* α-PbO2-type germanium dioxide (Pbcn), (010) biaxial strain, ε∥ = -3%, ε⊥ = 0: r2SCAN strain energy per atom 35.96 meV atom⁻¹, half-trace of the in-plane stress tensor (compression negative) -21.53 GPa
* Ti2GaN (P63/mmc), +0.75% uniaxial strain along [0001]: PET-OMat-S (machine-learned potential) strain energy per atom 0.538 meV atom⁻¹, uniaxial stress (tension positive) 1.728 GPa
* cubic NaBaTiBiO6 (F-43m), (001)-plane biaxial strain: +1%: SevenNet-0+D3(BJ) (machine-learned potential) strain energy per atom 2.335 meV atom⁻¹, half-trace of the in-plane stress tensor (compression negative) 2.698 GPa
* monoclinic Ag3Cu5 (P2/m), (001)-plane biaxial strain: -1.5%: r2SCAN strain energy per atom 1.810 meV atom⁻¹, half-trace of the in-plane stress tensor (compression negative) -1.253 GPa
* monoclinic Sr2CaBr6 (C2/m), uniaxially strained by -0.75% along [001]: rev-vdW-DF2 strain energy per atom 0.196 meV atom⁻¹, uniaxial stress (tension positive) -0.241 GPa
* orthorhombic Ba3Ti2O7 (Imm2), (010) biaxial strain, ε∥ = -3%, ε⊥ = 0: SG4 strain energy per atom 27.02 meV atom⁻¹, half-trace of the in-plane stress tensor (compression negative) -11.25 GPa
* orthorhombic ordered Hg0.75Mg0.25S (Amm2), shear strain of +3.6% between the [001] and [010] directions: PBEsol strain energy per atom 2.368 meV atom⁻¹, shear stress τ 0.855 GPa
* tetragonal CoPt7 (I4/mmm), (001)-plane biaxial strain: +1.6%: EAM (force field) strain energy per atom 5.586 meV atom⁻¹, half-trace of the in-plane stress tensor (compression negative) 3.713 GPa